Computed values

1. amorphous SiO2 surface model (OH coverage = 4.1 nm⁻²), band of the antisymmetric Si-O stretch of O bonded to two Si (the higher in wavenumber of 2 such; one mode per cell) at the reacting site after the step O-H* + O-Si(nPr)Cl2* → (O)2Si(nPr)Cl* + HCl (earlier: Si(nPr)Cl3 binds at O-H and loses Cl as HCl), 1.5 nm² surface cell: GGA-PBEsol (remark: one small patch, and a learned potential made the glass; the product may have lower forms) average length of the stretching bonds 1.640 Å